DFT results

crystal, space group, theory, result
ZnPd₃, I4/mmm, r2SCAN meta-GGA, density 10.96 g/cc; formation energy with respect to competing phases 24 meV per atom; cohesive energy 3.77 eV per atom; total DOS at the Fermi energy 0.57 per eV per atom
Ca₂RaO₃, P3̄m1, r2SCAN meta-GGA, density 5.89 g/cc; formation energy with respect to competing phases 131 meV per atom; cohesive energy 5.22 eV per atom